Simulation summary

* Cd5HgS3Se3 (P3m1), Al replacing Cd (site 1 of 5), 1 out of 15: HSE06 (remark: doubtful: it includes the strain energy of another functional's geometry) substitution energy 0.2 eV
* silver bismuth tungstate (AgBiW2O8) (C2/m): HISS computed widest gap near the Fermi level 4.496 eV, computed gap between filled and empty levels 4.496 eV
* Mn4Al3, (001) film, roughly 10 Å in thickness, corresponding to a {100} face of the cubic parent: r2SCAN work function 3.6 eV
* NbMo3Al2C2 (P3m1), Ge replacing Al (next to 6 Al, 3 Mo and 3 Nb), 1 out of 8: PBEsol density of states within about 0.4 eV of the Fermi level 0.555 states/eV per atom
* Sr2PtH4 (I4/mmm), neutral Pt monovacancy, calculated in a cell of 35 atoms: BEEF-vdW computed widest gap near the Fermi level 1.789 eV, computed gap between filled and empty levels 1.789 eV
* Ta4N5 (I4/m), Y replacing Ta, 1 out of 16: r2SCAN (remark: doubtful) substitution energy -0.4 eV
* B2 IrAl (Pm-3m): PBEsol (remark: doubtful) density of states within about 0.4 eV of the Fermi level 0.320 states/eV per atom
* Y3GaSe4S2 (P1): MACE-MPA-0 (machine-learned potential) shear modulus (Hill average) 23.64 GPa, Young's modulus (Hill average) 61.59 GPa, highest zone-centre vibration of the computed cell 307.6 cm⁻¹, energy of mixing from Y3GaS6 and Y3GaSe6 in the Cmc21 structure 3.121 meV/atom, Poisson's ratio (Hill average) 0.303, longitudinal speed of sound in a polycrystal 4.221 km/s